Simulation summary

Formula	Space group	Theory	Formation energy per atom [eV per atom]
AuTlS2	Cmcm, #63	r²SCAN	-0.19